Simulation summary

formula	case	method	remark	result
amorphous In-Ga-Zn-O (In:Ga:Zn = 1:2:1)	Ga atom (neighbours O at 1.84, 1.87 and 1.91 Å; nearest metal Ga at 3.04 Å; 1.8 Å from the defect) with the most spin in its sphere at an O vacancy (charge +1; the missing O was bonded to 1 In, 2 Ga and 1 Zn; nearest metals Ga at 1.8 Å, In at 1.9 Å, Ga at 2.5 Å, Zn at 2.6 Å and Ga at 3.8 Å)	r²SCAN	not checked against measurements; a learned potential made the glass; this method's Ga and In couplings were 30 to 70% too small in two measured radicals; the isotropic part lacks core polarization; this form is never the stable one in HSE06	isotropic hyperfine coupling a_iso of gallium-69 1508 MHz; gallium-69 principal hyperfine value of least magnitude 1451 MHz; gallium-69 principal hyperfine parameter A of intermediate magnitude 1454 MHz; principal ⁶⁹Ga hyperfine coupling constant of largest magnitude 1619 MHz
wurtzite AlN with Yb on 25% of the cation sites	stress-free, one quasi-random Al36Yb12N48 cell, single domain	r²SCAN	the same calculation in r2SCAN+rVV10 missed its lab check	piezoelectric strain coefficient d33 12.1 pm/V; piezoelectric strain coefficient d31 -5.0 pm/V; piezoelectric strain coefficient d15 -3.4 pm/V; d33,f of a substrate-clamped film along the c axis 7.50 pm/V